Calculated properties

SiBr$_{2}$I on Si-terminated TiSi(210) (b < c < a setting) by rev-vdW-DF2 (remark: this method missed its lab check; some starts fell apart, so it may be short-lived) => formation energy (against HBr(g), SiH4(g), HI(g) and H2(g)) -4.32 eV